Relaxed structures from a DFT study of these cases:
- trihydrido(trimethylamine)aluminium adsorbed on a full inhibitor layer of aniline (bound by aniline → C6H6N* + ½ H2; 4.5 per nm²) on bare TiN(100)
- the reaction [C6H5N]H* + AlH3(NMe3) → [C6H5N]AlH2(NMe3)* + H2 (AlH3(NMe3) = trihydrido(trimethylamine)aluminium) at a full inhibitor layer of aniline (bound by aniline → C6H6N* + ½ H2; 4.5 per nm²) on bare TiN(100)
- the reaction AlH3(NMe3) → AlH3* + NMe3* (AlH3(NMe3) = trihydrido(trimethylamine)aluminium) at a full inhibitor layer of aniline (bound by aniline → C6H6N* + ½ H2; 4.5 per nm²) on bare TiN(100)
- trihydrido(trimethylamine)aluminium adsorbed on a full inhibitor layer of aniline (bound by aniline → C6H6N* + ½ H2; 4.5 per nm²), less one molecule per cell, on bare TiN(100)
- the reaction [C6H5N]H* + AlH3(NMe3) → [C6H5N]AlH2(NMe3)* + H2 (AlH3(NMe3) = trihydrido(trimethylamine)aluminium) at a full inhibitor layer of aniline (bound by aniline → C6H6N* + ½ H2; 4.5 per nm²), less one molecule per cell, on bare TiN(100)

They can include metastable forms and reference structures, such as a clean host or a free molecule. Learned potentials proposed many of the starting structures, and made any amorphous part.

A slab (AlC45H54N88Ti80), relaxed in r2SCAN+rVV10 with the first 80 atoms held:
268
Lattice="13.3585 0 0 0 13.3585 0 0 0 30" pbc="T T F"
N 0 0 6
N 6.679 0 6
Ti 4.676 0.668 6
Ti 11.355 0.668 6
N 2.672 1.336 6
N 9.351 1.336 6
Ti 0.668 2.004 6
Ti 7.347 2.004 6
N 5.343 2.672 6
N 12.023 2.672 6
Ti 3.34 3.34 6
Ti 10.019 3.34 6
N 1.336 4.008 6
N 8.015 4.008 6
Ti 6.011 4.676 6
Ti 12.691 4.676 6
N 4.008 5.343 6
N 10.687 5.343 6
Ti 2.004 6.011 6
Ti 8.683 6.011 6
N 0 6.679 6
N 6.679 6.679 6
Ti 4.676 7.347 6
Ti 11.355 7.347 6
N 2.672 8.015 6
N 9.351 8.015 6
Ti 0.668 8.683 6
Ti 7.347 8.683 6
N 5.343 9.351 6
N 12.023 9.351 6
Ti 3.34 10.019 6
Ti 10.019 10.019 6
N 1.336 10.687 6
N 8.015 10.687 6
Ti 6.011 11.355 6
Ti 12.691 11.355 6
N 4.008 12.023 6
N 10.687 12.023 6
Ti 2.004 12.691 6
Ti 8.683 12.691 6
Ti 0 0 8.112
Ti 6.679 0 8.112
N 4.676 0.668 8.112
N 11.355 0.668 8.112
Ti 2.672 1.336 8.112
Ti 9.351 1.336 8.112
N 0.668 2.004 8.112
N 7.347 2.004 8.112
Ti 5.343 2.672 8.112
Ti 12.023 2.672 8.112
N 3.34 3.34 8.112
N 10.019 3.34 8.112
Ti 1.336 4.008 8.112
Ti 8.015 4.008 8.112
N 6.011 4.676 8.112
N 12.691 4.676 8.112
Ti 4.008 5.343 8.112
Ti 10.687 5.343 8.112
N 2.004 6.011 8.112
N 8.683 6.011 8.112
Ti 0 6.679 8.112
Ti 6.679 6.679 8.112
N 4.676 7.347 8.112
N 11.355 7.347 8.112
Ti 2.672 8.015 8.112
Ti 9.351 8.015 8.112
N 0.668 8.683 8.112
N 7.347 8.683 8.112
Ti 5.343 9.351 8.112
Ti 12.023 9.351 8.112
N 3.34 10.019 8.112
N 10.019 10.019 8.112
Ti 1.336 10.687 8.112
Ti 8.015 10.687 8.112
N 6.011 11.355 8.112
N 12.691 11.355 8.112
Ti 4.008 12.023 8.112
Ti 10.687 12.023 8.112
N 2.004 12.691 8.112
N 8.683 12.691 8.112
N 13.353 0.004 10.247
Ti 4.687 0.652 10.226
Ti 11.357 0.668 10.245
N 2.676 1.332 10.248
N 9.353 1.33 10.241
Ti 0.674 2.018 10.219
Ti 7.358 1.998 10.231
N 5.342 2.677 10.24
Ti 3.321 3.345 10.225
Ti 9.998 3.352 10.234
N 1.341 4.012 10.249
Ti 6.055 4.693 10.225
Ti 12.72 4.682 10.236
N 4.011 5.345 10.245
N 10.688 5.341 10.249
Ti 1.969 6.015 10.222
Ti 8.65 6.002 10.227
Ti 4.704 7.335 10.223
Ti 11.382 7.328 10.221
N 2.681 8.011 10.243
N 9.358 8.008 10.242
Ti 0.671 8.675 10.219
Ti 7.348 8.68 10.232
N 5.337 9.358 10.241
N 12.013 9.354 10.237
Ti 3.308 10.033 10.235
Ti 9.982 10.035 10.221
Ti 12.728 11.349 10.226
Ti 6.052 11.363 10.23
N 10.686 12.024 10.247
Ti 1.982 12.688 10.232
Ti 8.643 12.684 10.221
N 6.672 0.005 10.258
N 12.019 2.678 10.252
N 8.02 4 10.257
N 0 6.68 10.254
N 6.682 6.686 10.261
N 1.336 10.682 10.253
N 8.014 10.681 10.253
N 4.009 12.02 10.251
Ti 5.346 2.662 12.218
Ti 4.018 5.35 12.236
Ti 2.664 8.013 12.242
Ti 9.349 8.022 12.221
Ti 5.354 9.343 12.224
Ti 12.032 9.356 12.221
Ti 10.683 12.026 12.231
N 4.64 0.672 12.319
Ti 9.341 1.338 12.253
Ti 2.644 1.358 12.28
N 0.66 2 12.27
N 7.342 1.995 12.314
Ti 12.052 2.652 12.266
N 3.368 3.34 12.334
N 10.039 3.336 12.335
N 6.012 4.68 12.336
N 12.686 4.678 12.345
Ti 10.697 5.332 12.257
N 2.019 6.028 12.338
N 8.703 6.015 12.336
N 4.661 7.353 12.341
N 11.339 7.362 12.325
N 0.667 8.665 12.288
N 7.356 8.68 12.332
N 10.03 10.018 12.344
N 6.005 11.351 12.332
Ti 3.987 12.029 12.254
N 2.008 12.683 12.326
N 8.686 12.698 12.327
Ti 13.35 13.34 12.297
N 11.344 0.663 12.37
Ti 1.393 4.056 12.424
N 3.349 10.02 12.359
N 12.672 11.356 12.356
Ti 8.035 4.002 12.503
Ti 6.664 6.672 12.515
Ti 13.321 6.699 12.516
Ti 1.343 10.669 12.489
Ti 6.65 13.339 12.492
Ti 8.046 10.679 12.552
H 9.78 1.884 14.309
H 10.619 6.284 14.383
H 3.205 8.823 14.448
N 6.431 0.12 14.466
N 8.001 3.881 14.481
N 1.478 4.064 14.5
H 4.811 4.868 14.458
N 6.68 6.808 14.514
N 13.271 6.752 14.503
N 1.101 10.487 14.455
N 8.024 10.769 14.503
H 0.803 4.789 14.735
H 10.002 8.953 14.687
H 0.285 11.01 14.75
H 7.464 11.592 14.742
H 6.934 0.95 14.772
H 7.346 7.508 14.837
H 5.2 11.121 14.773
C 1.917 1.738 14.907
H 2.987 1.934 14.916
C 1.025 2.847 14.88
H 7.464 4.648 14.876
H 0.784 7.091 14.908
C 1.435 0.44 15.012
C 0.053 0.205 15.062
C 13.007 2.599 15.149
H 2.123 12.963 15.059
C 12.548 1.302 15.208
C 9.098 1.821 15.158
H 13.01 12.576 15.246
H 12.329 3.439 15.279
C 11.123 5.879 15.26
C 2.569 8.758 15.33
H 11.498 1.119 15.386
C 8.256 2.924 15.42
C 5.034 5.267 15.444
C 4.855 11.9 15.448
C 5.439 13.182 15.374
C 12.484 6.177 15.471
C 1.474 9.637 15.456
C 6.025 6.261 15.588
C 9.524 9.208 15.631
C 8.491 10.167 15.646
H 9.827 13.262 15.818
C 9.219 0.77 16.061
H 9.301 5.132 16.071
C 5.014 0.786 16.314
H 5.422 1.789 16.251
C 10.354 5.284 16.252
H 3.843 7.331 16.282
H 3.592 3.998 16.371
C 2.978 7.967 16.399
C 4.372 4.733 16.54
C 3.996 11.576 16.494
H 3.625 10.564 16.579
C 7.682 2.99 16.711
C 13.025 5.834 16.73
C 0.782 9.637 16.688
H 10.841 7.972 16.779
C 10.016 8.673 16.814
H 13.272 10.28 16.805
H 0.71 6.059 16.921
C 6.336 6.668 16.907
C 7.949 10.522 16.9
H 7.145 11.251 16.931
H 7.075 3.853 16.967
H 7.098 7.429 17.054
H 11.287 11.921 17.204
C 4.136 0.459 17.33
C 8.575 0.816 17.29
C 3.637 12.521 17.445
C 10.913 4.921 17.47
C 7.845 1.959 17.618
C 2.31 8.014 17.615
C 12.258 5.212 17.699
C 1.2 8.851 17.746
H 0.359 13.167 17.682
H 11.77 1.222 17.766
C 4.689 5.151 17.828
H 3.847 1.223 18.045
C 5.679 6.12 17.996
C 9.474 9.039 18.042
H 8.669 13.351 17.986
C 8.427 9.961 18.07
H 10.304 4.445 18.229
H 2.987 12.244 18.264
H 2.648 7.403 18.443
H 7.364 2.031 18.588
H 12.717 4.954 18.648
H 4.171 4.737 18.685
H 0.646 8.894 18.677
Al 11.276 11.754 18.806
C 0.428 13.189 18.769
C 11.834 1.253 18.852
H 5.942 6.461 18.992
H 9.862 8.613 18.959
H 7.993 10.259 19.017
H 1.078 0.66 19.071
H 0.844 12.245 19.119
H 12.446 2.111 19.152
H 10.829 1.354 19.261
N 12.437 13.355 19.344
H 12.174 10.566 19.408
H 9.951 12.15 19.618
C 12.527 0.032 20.817
H 13.154 0.871 21.138
H 11.526 0.141 21.232
H 12.96 12.455 21.169

A slab (C42H42N87Ti80), relaxed in r2SCAN+rVV10 with the first 80 atoms held:
251
Lattice="13.3585 0 0 0 13.3585 0 0 0 27.5" pbc="T T F"
N 0 0 6
N 6.679 0 6
Ti 4.676 0.668 6
Ti 11.355 0.668 6
N 2.672 1.336 6
N 9.351 1.336 6
Ti 0.668 2.004 6
Ti 7.347 2.004 6
N 5.343 2.672 6
N 12.023 2.672 6
Ti 3.34 3.34 6
Ti 10.019 3.34 6
N 1.336 4.008 6
N 8.015 4.008 6
Ti 6.011 4.676 6
Ti 12.691 4.676 6
N 4.008 5.343 6
N 10.687 5.343 6
Ti 2.004 6.011 6
Ti 8.683 6.011 6
N 0 6.679 6
N 6.679 6.679 6
Ti 4.676 7.347 6
Ti 11.355 7.347 6
N 2.672 8.015 6
N 9.351 8.015 6
Ti 0.668 8.683 6
Ti 7.347 8.683 6
N 5.343 9.351 6
N 12.023 9.351 6
Ti 3.34 10.019 6
Ti 10.019 10.019 6
N 1.336 10.687 6
N 8.015 10.687 6
Ti 6.011 11.355 6
Ti 12.691 11.355 6
N 4.008 12.023 6
N 10.687 12.023 6
Ti 2.004 12.691 6
Ti 8.683 12.691 6
Ti 0 0 8.112
Ti 6.679 0 8.112
N 4.676 0.668 8.112
N 11.355 0.668 8.112
Ti 2.672 1.336 8.112
Ti 9.351 1.336 8.112
N 0.668 2.004 8.112
N 7.347 2.004 8.112
Ti 5.343 2.672 8.112
Ti 12.023 2.672 8.112
N 3.34 3.34 8.112
N 10.019 3.34 8.112
Ti 1.336 4.008 8.112
Ti 8.015 4.008 8.112
N 6.011 4.676 8.112
N 12.691 4.676 8.112
Ti 4.008 5.343 8.112
Ti 10.687 5.343 8.112
N 2.004 6.011 8.112
N 8.683 6.011 8.112
Ti 0 6.679 8.112
Ti 6.679 6.679 8.112
N 4.676 7.347 8.112
N 11.355 7.347 8.112
Ti 2.672 8.015 8.112
Ti 9.351 8.015 8.112
N 0.668 8.683 8.112
N 7.347 8.683 8.112
Ti 5.343 9.351 8.112
Ti 12.023 9.351 8.112
N 3.34 10.019 8.112
N 10.019 10.019 8.112
Ti 1.336 10.687 8.112
Ti 8.015 10.687 8.112
N 6.011 11.355 8.112
N 12.691 11.355 8.112
Ti 4.008 12.023 8.112
Ti 10.687 12.023 8.112
N 2.004 12.691 8.112
N 8.683 12.691 8.112
Ti 4.685 0.652 10.227
Ti 11.355 0.668 10.244
N 2.675 1.333 10.248
N 9.353 1.33 10.239
Ti 0.676 2.019 10.219
Ti 7.359 1.995 10.23
N 5.343 2.676 10.24
Ti 3.32 3.345 10.223
Ti 9.997 3.353 10.233
N 1.341 4.012 10.248
Ti 6.056 4.693 10.225
Ti 12.722 4.682 10.233
N 4.012 5.345 10.243
N 10.688 5.341 10.248
Ti 1.968 6.015 10.222
Ti 8.649 6.002 10.227
Ti 4.704 7.336 10.223
Ti 11.383 7.327 10.22
N 2.681 8.011 10.243
N 9.358 8.009 10.24
Ti 0.672 8.674 10.218
Ti 7.348 8.679 10.233
N 5.338 9.358 10.24
N 12.014 9.354 10.236
Ti 3.308 10.033 10.235
Ti 9.982 10.036 10.22
Ti 12.729 11.348 10.225
Ti 6.053 11.363 10.231
N 10.687 12.024 10.246
Ti 1.983 12.689 10.232
Ti 8.643 12.685 10.221
N 6.671 0.005 10.258
N 13.353 0.005 10.251
N 12.02 2.678 10.252
N 8.02 4 10.258
N -0.001 6.681 10.253
N 6.682 6.686 10.261
N 1.336 10.683 10.252
N 8.015 10.681 10.254
N 4.01 12.02 10.251
Ti 5.347 2.662 12.218
Ti 4.02 5.35 12.234
Ti 2.666 8.012 12.244
Ti 9.35 8.023 12.219
Ti 5.355 9.344 12.224
Ti 12.032 9.359 12.22
Ti 10.683 12.027 12.23
N 4.64 0.673 12.32
Ti 9.342 1.335 12.254
Ti 2.644 1.361 12.283
N 0.657 2 12.272
N 7.342 1.993 12.311
Ti 12.051 2.655 12.262
N 3.369 3.342 12.331
N 10.04 3.337 12.333
N 6.014 4.678 12.337
N 12.685 4.678 12.342
Ti 10.696 5.332 12.256
N 2.019 6.028 12.339
N 8.704 6.015 12.336
N 4.662 7.352 12.342
N 11.34 7.363 12.322
N 0.668 8.666 12.286
N 7.356 8.681 12.334
N 10.03 10.018 12.348
N 6.005 11.351 12.332
Ti 3.986 12.03 12.256
N 2.006 12.685 12.327
N 8.686 12.699 12.328
Ti 13.349 13.34 12.294
N 11.348 0.665 12.377
Ti 1.394 4.06 12.434
N 3.35 10.022 12.357
N 12.672 11.358 12.358
Ti 8.035 3.997 12.502
Ti 6.666 6.67 12.519
Ti 13.318 6.702 12.514
Ti 1.344 10.669 12.482
Ti 6.648 13.341 12.495
Ti 8.047 10.68 12.552
H 9.822 1.864 14.287
H 10.604 6.302 14.348
H 3.21 8.834 14.418
N 6.428 0.118 14.47
N 8.006 3.844 14.48
N 1.478 4.064 14.485
H 4.826 4.845 14.452
N 13.258 6.747 14.498
N 6.683 6.795 14.516
N 1.106 10.487 14.45
N 8.018 10.777 14.505
H 0.815 4.79 14.748
H 9.97 8.936 14.708
H 7.46 11.605 14.738
H 6.937 0.941 14.783
H 7.344 7.498 14.843
H 0.303 11.026 14.75
H 5.18 11.127 14.762
C 1.935 1.738 14.894
H 3.005 1.934 14.852
C 1.044 2.844 14.894
H 7.456 4.594 14.89
H 0.771 7.077 14.912
C 1.459 0.443 15.05
C 9.131 1.787 15.127
H 2.148 12.966 15.069
C 0.087 0.211 15.194
C 13.042 2.602 15.22
C 11.093 5.895 15.232
C 2.569 8.741 15.294
C 12.587 1.308 15.352
C 8.283 2.881 15.405
H 12.366 3.443 15.353
C 5.049 5.235 15.44
C 1.473 9.618 15.435
C 4.833 11.906 15.436
H 13.065 12.58 15.408
C 5.428 13.183 15.372
C 12.453 6.184 15.459
H 11.55 1.141 15.599
C 6.035 6.236 15.589
C 9.488 9.199 15.648
C 8.467 10.17 15.652
H 9.87 13.226 15.748
C 9.265 0.728 16.02
H 9.254 5.172 16.024
C 10.306 5.315 16.219
H 3.842 7.296 16.217
C 5.007 0.783 16.316
H 5.428 1.781 16.264
C 2.976 7.928 16.346
H 3.615 3.954 16.363
C 4.391 4.693 16.534
H 3.569 10.58 16.54
C 3.952 11.588 16.467
C 7.717 2.927 16.701
C 12.974 5.843 16.727
C 0.781 9.591 16.667
H 10.761 7.926 16.805
C 9.953 8.645 16.835
H 13.275 10.237 16.793
H 0.66 6.056 16.928
C 6.344 6.637 16.909
C 7.917 10.53 16.903
H 7.122 11.268 16.926
H 7.102 3.781 16.969
H 7.102 7.401 17.059
C 4.105 0.464 17.314
C 8.636 0.759 17.256
C 10.844 4.961 17.447
C 3.583 12.534 17.413
C 7.898 1.892 17.599
C 2.308 7.95 17.563
C 12.188 5.238 17.691
C 1.199 8.785 17.708
C 4.705 5.108 17.824
H 8.736 13.287 17.942
H 3.808 1.229 18.024
C 5.691 6.081 17.996
C 9.399 9.012 18.056
C 8.373 9.956 18.076
H 10.224 4.493 18.201
H 2.895 12.272 18.206
H 2.645 7.323 18.378
H 7.426 1.953 18.574
H 12.633 4.977 18.645
H 0.65 8.801 18.642
H 4.19 4.686 18.678
H 5.95 6.42 18.993
H 9.763 8.57 18.975
H 7.922 10.249 19.018

A slab (AlC45H54N88Ti80), relaxed in r2SCAN+rVV10 with the first 80 atoms held:
268
Lattice="13.3585 0 0 0 13.3585 0 0 0 30" pbc="T T F"
N 0 0 6
N 6.679 0 6
Ti 4.676 0.668 6
Ti 11.355 0.668 6
N 2.672 1.336 6
N 9.351 1.336 6
Ti 0.668 2.004 6
Ti 7.347 2.004 6
N 5.343 2.672 6
N 12.023 2.672 6
Ti 3.34 3.34 6
Ti 10.019 3.34 6
N 1.336 4.008 6
N 8.015 4.008 6
Ti 6.011 4.676 6
Ti 12.691 4.676 6
N 4.008 5.343 6
N 10.687 5.343 6
Ti 2.004 6.011 6
Ti 8.683 6.011 6
N 0 6.679 6
N 6.679 6.679 6
Ti 4.676 7.347 6
Ti 11.355 7.347 6
N 2.672 8.015 6
N 9.351 8.015 6
Ti 0.668 8.683 6
Ti 7.347 8.683 6
N 5.343 9.351 6
N 12.023 9.351 6
Ti 3.34 10.019 6
Ti 10.019 10.019 6
N 1.336 10.687 6
N 8.015 10.687 6
Ti 6.011 11.355 6
Ti 12.691 11.355 6
N 4.008 12.023 6
N 10.687 12.023 6
Ti 2.004 12.691 6
Ti 8.683 12.691 6
Ti 0 0 8.112
Ti 6.679 0 8.112
N 4.676 0.668 8.112
N 11.355 0.668 8.112
Ti 2.672 1.336 8.112
Ti 9.351 1.336 8.112
N 0.668 2.004 8.112
N 7.347 2.004 8.112
Ti 5.343 2.672 8.112
Ti 12.023 2.672 8.112
N 3.34 3.34 8.112
N 10.019 3.34 8.112
Ti 1.336 4.008 8.112
Ti 8.015 4.008 8.112
N 6.011 4.676 8.112
N 12.691 4.676 8.112
Ti 4.008 5.343 8.112
Ti 10.687 5.343 8.112
N 2.004 6.011 8.112
N 8.683 6.011 8.112
Ti 0 6.679 8.112
Ti 6.679 6.679 8.112
N 4.676 7.347 8.112
N 11.355 7.347 8.112
Ti 2.672 8.015 8.112
Ti 9.351 8.015 8.112
N 0.668 8.683 8.112
N 7.347 8.683 8.112
Ti 5.343 9.351 8.112
Ti 12.023 9.351 8.112
N 3.34 10.019 8.112
N 10.019 10.019 8.112
Ti 1.336 10.687 8.112
Ti 8.015 10.687 8.112
N 6.011 11.355 8.112
N 12.691 11.355 8.112
Ti 4.008 12.023 8.112
Ti 10.687 12.023 8.112
N 2.004 12.691 8.112
N 8.683 12.691 8.112
N 13.352 0.009 10.236
Ti 4.698 0.652 10.222
N 2.676 1.33 10.235
N 9.355 1.335 10.242
Ti 0.666 2.018 10.227
Ti 7.361 1.997 10.241
N 5.341 2.675 10.244
N 12.016 2.687 10.227
Ti 9.99 3.345 10.241
Ti 3.315 3.351 10.222
Ti 6.054 4.68 10.23
Ti 12.728 4.68 10.235
N 4.012 5.34 10.241
N 10.683 5.345 10.249
Ti 1.969 6.004 10.225
Ti 8.637 6.006 10.226
Ti 4.71 7.326 10.222
Ti 11.385 7.335 10.214
N 2.683 8.008 10.243
N 9.355 8.003 10.234
Ti 0.674 8.681 10.232
Ti 7.346 8.677 10.224
N 5.336 9.359 10.242
N 12.018 9.35 10.233
Ti 3.311 10.034 10.226
Ti 9.982 10.023 10.212
Ti 12.736 11.348 10.22
Ti 6.054 11.366 10.231
N 4.011 12.021 10.241
N 10.687 12.023 10.232
Ti 1.976 12.682 10.228
Ti 8.644 12.699 10.224
N 6.675 0.005 10.262
Ti 11.355 0.679 10.262
N 1.341 4.008 10.254
N 8.015 4.003 10.264
N 0.003 6.685 10.261
N 6.678 6.681 10.258
N 1.34 10.681 10.26
N 8.014 10.681 10.251
Ti 2.655 1.35 12.241
Ti 5.356 2.647 12.231
Ti 4.018 5.33 12.24
Ti 10.671 5.364 12.229
Ti 2.673 8.025 12.222
Ti 9.341 8.026 12.227
Ti 12.044 9.337 12.218
Ti 5.355 9.356 12.227
Ti 10.662 11.944 12.195
Ti 3.98 12.032 12.236
N 4.65 0.664 12.331
Ti 9.305 1.352 12.31
N 0.674 2.004 12.309
N 7.338 1.998 12.344
Ti 12.064 2.738 12.268
N 3.365 3.333 12.328
N 10.026 3.363 12.333
N 2.027 6.017 12.331
N 11.334 7.348 12.327
N 4.659 7.358 12.313
N 7.348 8.684 12.311
N 10.038 10.005 12.331
N 12.669 11.345 12.329
N 2.004 12.702 12.344
N 8.695 12.674 12.314
Ti 0.027 13.328 12.303
N 11.346 0.656 12.352
N 6.004 4.67 12.357
N 12.697 4.697 12.353
N 8.687 6.027 12.351
N 0.68 8.692 12.351
N 3.353 10.009 12.364
N 6.006 11.353 12.358
Ti 1.383 3.999 12.512
Ti 6.642 6.699 12.546
Ti 13.343 6.665 12.512
Ti 1.355 10.671 12.538
Ti 8.037 10.666 12.518
Ti 6.65 13.323 12.525
Ti 8.002 4.02 12.568
H 12.966 0.134 14.212
Al 11.406 0.91 14.247
H 9.718 1.245 14.19
H 3.098 1.772 14.287
H 11.953 2.464 14.291
H 3.866 6.2 14.299
H 9.83 8.512 14.357
N 6.661 0.139 14.506
N 1.408 3.879 14.485
N 8.156 3.934 14.539
H 11.898 4.641 14.487
N 6.51 6.842 14.502
N 13.323 6.886 14.516
N 8.115 10.609 14.497
N 1.312 10.938 14.506
H 5.034 11.353 14.626
H 0.982 11.891 14.647
H 5.532 3.359 14.676
H 7.186 0.974 14.759
H 9.122 4.124 14.798
H 0.49 7.703 14.818
H 0.908 4.666 14.89
H 7.389 7.173 14.9
H 7.567 11.382 14.867
H 2.568 8.599 14.982
H 10.48 11.487 15.025
C 2.471 1.798 15.18
C 4.314 6.094 15.284
C 9.34 8.663 15.319
H 12.248 11.635 15.297
C 1.685 2.943 15.438
C 11.972 5.108 15.46
C 5.643 6.507 15.51
C 8.5 9.779 15.516
C 6.064 3.304 15.624
C 12.736 6.285 15.598
C 5.268 11.807 15.585
C 6.119 12.929 15.634
C 7.433 3.635 15.668
C 1.57 10.37 15.723
C 11.261 11.824 15.716
H 8.984 13.087 15.822
C 2.218 9.133 15.865
H 3.327 13.337 15.913
N 11.076 13.277 15.975
C 2.704 0.833 16.148
H 2.487 5.375 16.105
H 10.328 6.97 16.169
C 3.504 5.666 16.323
H 10.918 3.525 16.404
C 9.697 7.825 16.367
C 9.716 0.116 16.528
H 13.073 0.391 16.495
C 11.44 4.463 16.563
H 11.14 11.26 16.647
H 9.526 1.179 16.682
H 4.305 2.78 16.706
H 4.144 10.362 16.68
C 4.775 11.235 16.748
C 5.359 3.01 16.776
C 1.225 3.098 16.767
C 8.085 10.031 16.843
H 0.756 12.023 16.822
C 6.441 0.076 16.91
C 12.082 0.404 16.947
C 8.037 3.661 16.943
C 6.07 6.548 16.855
C 12.898 6.792 16.908
C 1.215 11.048 16.91
H 7.09 0.94 16.975
H 0.662 3.988 17.021
H 9.066 3.983 17.023
H 7.45 10.887 17.036
H 7.077 6.888 17.065
H 0.111 7.701 17.052
C 2.508 8.628 17.123
H 11.848 1.433 17.223
H 3.046 7.699 17.202
C 2.208 0.992 17.437
H 9.626 12.939 17.477
C 3.967 5.653 17.63
C 1.494 2.151 17.74
C 9.264 8.086 17.661
C 11.6 4.975 17.846
H 12.076 13.133 17.841
C 5.252 6.126 17.885
C 8.464 9.205 17.886
C 5.979 3.025 18.022
C 12.338 6.15 17.999
C 5.086 11.764 17.996
C 7.324 3.359 18.094
C 5.926 12.871 18.063
H 2.418 0.245 18.193
C 1.486 10.526 18.16
C 2.138 9.303 18.28
H 3.33 5.302 18.433
H 9.55 7.428 18.472
H 1.134 2.32 18.75
H 11.177 4.469 18.705
H 5.41 2.796 18.914
H 5.635 6.143 18.9
H 8.113 9.431 18.887
H 4.684 11.308 18.893
H 12.481 6.574 18.986
H 1.204 11.088 19.044
H 6.186 13.307 19.022
H 7.827 3.406 19.055
H 2.374 8.886 19.252
